Calculated properties

1. reaction of MoOCl₄ with Si₂H₆ to form MoO(SiH₃)Cl₃ and SiH₃Cl in the gas phase: PW6B95-D3(BJ)//ωB97X-D3(BJ) (remark: not checked against measurements) reaction enthalpy at 298 K -61.5 kJ/mol